First-principles data

formula & theory & remark & result \\
\hline
dissociation step *CCC → *C2 + *C on the (111) facet of Mo & harmonic transition-state theory on RPBE//rev-vdW-DF2 & - & log₁₀ of the forward rate constant k$_f$ (s⁻¹) at 200 °C 6.3; log₁₀ of the forward rate constant k$_f$ (s⁻¹) at 300 °C 7.4; log₁₀ of the forward rate constant k$_f$ (s⁻¹) at 400 °C 8.2; lg(k$_{rev}$/s⁻¹) at 300 °C, site-normalised, unit coverages -2.0 \\
the reaction cyclo[CCHCH(O)CH2CH2CH]* + O* → cyclo[CCCH2CH2CH(O)CH]* + OH* on Ru(0001) & harmonic transition-state theory on RPBE//rev-vdW-DF2 & - & log10 of the forward rate coefficient in s⁻¹ per surface site at 200 °C, for unit coverages of the reactants -1.8; log10 of the forward rate coefficient in s⁻¹ per surface site at 300 °C, for unit coverages of the reactants 0.8; log10 of the forward rate coefficient in s⁻¹ per surface site at 400 °C, for unit coverages of the reactants 2.7; lg(k$_{rev}$/s⁻¹) at 300 °C, site-normalised, unit coverages 5.0 \\
reaction Rh(cyclo[CH2CHCHCHCHCH])(MeCp)* → Rh(MeCp)* + cyclo[CH2CHCHCHCHCH]* on Rh(211) & harmonic transition-state theory on r2SCAN+rVV10//rev-vdW-DF2 & the same calculation in rev-vdW-DF2 missed its lab check on barriers; a bond is so stretched that an adsorbate may be little more than its pieces; the slab's lower magnetic state isn't used & log₁₀ of the forward rate constant k$_f$ (s⁻¹) at 200 °C 8.4; log₁₀ of the forward rate constant k$_f$ (s⁻¹) at 300 °C 9.2; log₁₀ of the forward rate constant k$_f$ (s⁻¹) at 400 °C 9.8 \\